Simulation summary

r2SCAN+U run on rhombohedral CaNi3C4O12 (space group R32, no. 155) finished: conduction-band effective mass = 6.90 m0